Simulation summary

Formula & Space group & Case & Method & Remark & Result \\
\hline
Hf3ZrC4 & R-3m & - & r2SCAN & - & current spin polarisation (positive for majority spin) 0.00 %; smallest principal value of the plasma frequency tensor 3.59 eV; intraband plasma frequency maximised over crystal directions 3.64 eV; ρλ figure of merit 28.7 10⁻¹⁶ Ω m²; minimum ρλ over the transport axes 28.6 10⁻¹⁶ Ω m²; ρλ along the worst axis 28.8 10⁻¹⁶ Ω m² \\
BaAu$_6$O$_4$ & #225 & - & r2SCAN & - & average volume per atom 31.5 Å^3/atom \\
MgIn$_4$P$_4$Te & #1 & - & r2SCAN+rVV10 & - & net magnetization 0.00 μB/atom \\
W$_2$N & #194 & (10$\bar{1}$0) facet & r2SCAN & - & WF 4.88 eV \\
W3MoRe2C6 & P-6 & - & r2SCAN & - & elastic shear modulus 300 GPa; Young's modulus 723 GPa \\
SO$_2$ & #41 & - & optB86b-vdW & - & net magnetization 0.00 μB/atom \\
AgAuAs2Te2 & Cc & temperature: 300 & Boltzmann equation in r2SCAN+rVV10 & - & r2SCAN BTE lattice thermal conductivity at 300 K, averaged over x, y and z 1.84 W/mK; r2SCAN BTE phonon thermal conductivity κ$_{ph}$ in the direction of poorest heat conduction at 300 K 1.21 W/mK; max-to-min anisotropy ratio of the phonon thermal conductivity at 300 K from r²SCAN BTE calculations 1.95; average relative linewidth ⟨Γ/ω⟩ at 300 K from the r2SCAN phonon Boltzmann equation 1.60 %; coherence fraction κ$_C$/(κ$_P$ + κ$_C$) at 300 K from r2SCAN BTE calculations 3.54 % \\
Pb$_3$ZnO$_4$ & #217 & (1 1 1) facet & r2SCAN & perhaps lowered by a distortion & surface energy γ 0.30 J/m2 \\
CdGa$_2$SnP$_4$ & #121 & - & r2SCAN+rVV10 & - & formation energy from the elements -0.31 eV/atom \\
6R-CaGe2 & R-3m & - & r2SCAN & - & elastic shear modulus 39 GPa; Young's modulus 96 GPa \\
ScAl$_2$C$_2$ & #164 & - & r2SCAN+D4 & - & net magnetization 0.00 μB/atom \\
BiCuTe$_2$ & #160 & temperature: 300, bands: hse06, doping: 20 & r2SCAN's bands fitted to HSE06's (with spin-orbit coupling) & - & E$_g$ used (HSE06+SOC, < 0 for band overlap) 0.02 eV \\